Calculated properties

| formula | symmetry | case | functional | remark | N(E) within ~0.2 eV of EF [states/eV per atom] |
|---|---|---|---|---|---|
| CaPtGa2(010) surface | Cmcm, no. 63 | 5.0 Å slab | r2SCAN | doubtful | 0.739 |
| Mg2B | P-3m1 | (11-20) surface, 7.8 Å film | MGGAC | doubtful | 0.268 |